Calculated properties

PW6B95-D3(BJ)//ωB97X-D3(BJ) run on pre-reactive complex for the protonolysis reaction Zn(C2H5)(OH) + H2O → Zn(OH)2 + C2H6 in the gas phase, singlet (remark: not checked against measurements) finished: enthalpy at 298 K with respect to the infinitely separated reactants = -41.7 kJ mol⁻¹
r²SCAN-D4//ωB97X-D3(BJ) run on product complex for the gas-phase ligand-exchange reaction MoF5 + TiCl4 → MoClF4 + TiCl3F, doublet (remark: not checked against measurements) finished: enthalpy at 298 K with respect to the infinitely separated reactants = -59.0 kJ mol⁻¹
r²SCAN-D4//ωB97X-D3(BJ) run on intermediate complex in the ligand exchange Pt(CH2CHCH2)2 + GeH4 → PtH(CH2CHCH2) + GeH3CH2CHCH2 in the gas phase, singlet, whose only reacting bonds are the old Pt-C and the new Pt-H (remark: not checked against measurements) finished: enthalpy at 298 K with respect to the infinitely separated reactants = -22.2 kJ mol⁻¹
PBE0-D3(BJ)//ωB97X-D3(BJ) run on reactant complex of the gas-phase reaction Ru(acac)2(CO)2 + C6H5OH → Ru(OC6H5)(acac)(CO)2 + Hacac, singlet; second reactant: a molecular model of a phenolic hydroxyl; surface modeled: an oxidised carbon mask, or a resist; Hacac: acetylacetone (enol), acac: acetylacetonate (remark: not checked against measurements) finished: enthalpy at 298 K with respect to the infinitely separated reactants = -47.7 kJ mol⁻¹
r²SCAN-D4//ωB97X-D3(BJ) run on product complex of the gas-phase ligand exchange Sc(N(CH3)2)3 + AlCl3 → Sc(N(CH3)2)2Cl + Al(N(CH3)2)Cl2, singlet (remark: not checked against measurements) finished: enthalpy at 298 K with respect to the infinitely separated reactants = -343.8 kJ mol⁻¹
ωB97M-V//ωB97X-D3(BJ) run on pre-reaction complex of the gas-phase protolysis NbBr5 + (CH3)3CNH2 → Nb((CH3)3CNH)Br4 + HBr, singlet (remark: not checked against measurements) finished: enthalpy at 298 K with respect to the infinitely separated reactants = -113.8 kJ mol⁻¹
PW6B95-D3(BJ)//ωB97X-D3(BJ) run on reactant complex of the gas-phase protolysis MoH2Cp2 + H2O2 → MoH(OOH)Cp2 + H2, singlet (remark: not checked against measurements) finished: enthalpy at 298 K with respect to the infinitely separated reactants = -32.2 kJ mol⁻¹
PBE0-D3(BJ)//ωB97X-D3(BJ) run on an intermediate of the gas-phase oxidative addition Rh(EtCp) + PH3 → RhH(EtCp)(PH2), triplet, with both the old and the new bonds (remark: not checked against measurements) finished: enthalpy at 298 K with respect to the infinitely separated reactants = -128.9 kJ mol⁻¹
r²SCAN-D4//ωB97X-D3(BJ) run on entrance-channel complex of the gas-phase Ru(CO)4 + HBr → RuHBr(CO)4 oxidative addition, singlet (remark: not checked against measurements) finished: enthalpy at 298 K with respect to the infinitely separated reactants = -31.2 kJ mol⁻¹
PBE0-D3(BJ)//ωB97X-D3(BJ) run on intermediate complex in the ligand exchange TiF4 + TiCl4 → TiClF3 + TiCl3F in the gas phase, singlet, with both the old and the new bonds (remark: not checked against measurements) finished: enthalpy at 298 K with respect to the infinitely separated reactants = -3.7 kJ mol⁻¹
r²SCAN-D4//ωB97X-D3(BJ) run on product complex of the gas-phase ligand exchange VOCl3 + Al(N(CH3)2)3 → VO(N(CH3)2)Cl2 + Al(N(CH3)2)2Cl, singlet (remark: not checked against measurements) finished: enthalpy at 298 K with respect to the infinitely separated reactants = -214.0 kJ mol⁻¹
PW6B95-D3(BJ)//ωB97X-D3(BJ) run on intermediate complex on the reactant side of the transition state for the gas-phase insertion NiCl2 + SiCl2 → Ni(SiCl3)Cl, triplet (remark: not checked against measurements) finished: enthalpy at 298 K with respect to the infinitely separated reactants = -128.7 kJ mol⁻¹